## gaseous GeBr2I, name: dibromoiodogermyl radical
binary-encounter-Bethe (BEB) theory on G0W0 levels//ωB97X-D3(BJ) results
remark: not checked against measurements
70 eV total electron ionisation (EI) cross-section: 17.4 Å²
100 eV total electron ionisation (EI) cross-section: 15.9 Å²
200 eV total electron ionisation (EI) cross-section: 11.6 Å²
500 eV total electron ionisation (EI) cross-section: 6.35 Å²
1000 eV total electron ionisation (EI) cross-section: 3.74 Å²

## gaseous Mg(SiH3)2, name: bis(silyl)magnesium
binary-encounter-Bethe (BEB) theory on G0W0 levels//ωB97X-D3(BJ) results
remark: not checked against measurements
70 eV total electron ionisation (EI) cross-section: 13.2 Å²
100 eV total electron ionisation (EI) cross-section: 11.8 Å²
200 eV total electron ionisation (EI) cross-section: 8.40 Å²
500 eV total electron ionisation (EI) cross-section: 4.52 Å²
1000 eV total electron ionisation (EI) cross-section: 2.65 Å²

## gaseous Ru(C4H6)(CO)3, name: (butadiene)tricarbonylruthenium
binary-encounter-Bethe (BEB) theory on G0W0 levels//ωB97X-D3(BJ) results
remark: not checked against measurements
70 eV total electron ionisation (EI) cross-section: 25.3 Å²
100 eV total electron ionisation (EI) cross-section: 25.0 Å²
200 eV total electron ionisation (EI) cross-section: 20.5 Å²
500 eV total electron ionisation (EI) cross-section: 12.4 Å²
1000 eV total electron ionisation (EI) cross-section: 7.59 Å²

## gaseous SiFI3, name: fluorotriiodosilane
binary-encounter-Bethe (BEB) theory on G0W0 levels//ωB97X-D3(BJ) results
remark: not checked against measurements
70 eV total electron ionisation (EI) cross-section: 19.3 Å²
100 eV total electron ionisation (EI) cross-section: 17.9 Å²
200 eV total electron ionisation (EI) cross-section: 13.3 Å²
500 eV total electron ionisation (EI) cross-section: 7.43 Å²
1000 eV total electron ionisation (EI) cross-section: 4.42 Å²

## gaseous InMe2(OH), name: hydroxodimethylindium
binary-encounter-Bethe (BEB) theory on G0W0 levels//ωB97X-D3(BJ) results
remark: not checked against measurements
70 eV total electron ionisation (EI) cross-section: 13.0 Å²
100 eV total electron ionisation (EI) cross-section: 12.9 Å²
200 eV total electron ionisation (EI) cross-section: 10.6 Å²
500 eV total electron ionisation (EI) cross-section: 6.43 Å²
1000 eV total electron ionisation (EI) cross-section: 3.97 Å²

## gaseous PbH3, name: lead trihydride
binary-encounter-Bethe (BEB) theory on G0W0 levels//ωB97X-D3(BJ) results
remark: not checked against measurements; too low, as an outer core shell is left out
70 eV total electron ionisation (EI) cross-section: 5.93 Å²
100 eV total electron ionisation (EI) cross-section: 5.31 Å²
200 eV total electron ionisation (EI) cross-section: 3.74 Å²
500 eV total electron ionisation (EI) cross-section: 2.01 Å²
1000 eV total electron ionisation (EI) cross-section: 1.17 Å²

## gaseous Se(SMe)2, name: bis(methanethiolato)selenium
binary-encounter-Bethe (BEB) theory on G0W0 levels//ωB97X-D3(BJ) results
remark: not checked against measurements
70 eV total electron ionisation (EI) cross-section: 19.0 Å²
100 eV total electron ionisation (EI) cross-section: 17.8 Å²
200 eV total electron ionisation (EI) cross-section: 13.3 Å²
500 eV total electron ionisation (EI) cross-section: 7.48 Å²
1000 eV total electron ionisation (EI) cross-section: 4.45 Å²

## gaseous SiCl(NH2)3, name: triaminochlorosilane
binary-encounter-Bethe (BEB) theory on G0W0 levels//ωB97X-D3(BJ) results
remark: not checked against measurements
70 eV total electron ionisation (EI) cross-section: 14.8 Å²
100 eV total electron ionisation (EI) cross-section: 14.4 Å²
200 eV total electron ionisation (EI) cross-section: 11.3 Å²
500 eV total electron ionisation (EI) cross-section: 6.61 Å²
1000 eV total electron ionisation (EI) cross-section: 3.99 Å²